Simulation summary

bilayer of α-In2Se3 (fourfold side down) on α-In2Se3 (fourfold side up) in AcBbA AbBcA stacking, at -1% biaxial strain, sites lettered from the bottom, anions in capitals by rev-vdW-DF2 (remark: not checked against measurements; a layer's own planes slip at some shifts, so it may keep its form only by symmetry; sensitive to the choice of valence shells) -> E − E(AcBbA BcCaB) 88.48 meV per unit cell, interlayer spacing d (between the facing atomic planes) 3.818 angstrom